[PBEsol] MgSc2Sn (P4/mmm): electronic DOS in a window of about ±0.2 eV centered on the Fermi energy = 1.067 states/eV per atom, mean Fermi speed = 2.639 10⁵ m/s, G_VRH = 41.12 GPa, Young's modulus (Voigt–Reuss–Hill average) = 102.6 GPa, single-crystal elastic constant C11 = 120.0 GPa, single-crystal elastic constant C12 = 25.27 GPa
[HSEsol] TaPt2Ag (I4/mmm): theoretical E_g = 0.0 eV
[r2SCAN+D3(BJ)-ATM] TiO2(B), +1.5% uniaxial strain along [001], other dimensions held: theoretical E_g = 3.2 eV [experiment: TiO2 (TiO2 (B), C2/m): band gap 3.0 eV (n-type)]
[DD-RSH-CAM] Rb2AuF (R-3m): theoretical E_g = 3.3 eV
[r²SCAN] ScAg2GaS4 (I-4): harmonic mean of the directional hole effective masses = 2.150 m0
[PBEsol+DMFT] Co3Si2 (R-3m): largest screened d-shell local moment in the paramagnetic phase = 0.239 μB, instantaneous d-shell moment (maximum over sites) = 1.388 μB, effective mass enhancement = 1.486
[r²SCAN] RbHS (Cmc21), at 3 GPa: enthalpy with the Cmcm phase taken as zero = 4.340 meV per atom
[r2SCAN+D3(BJ)] CsRb2LiF4 (Imm2) (remark: without LO-TO splitting): highest-frequency Γ mode without LO–TO splitting = 394 cm^-1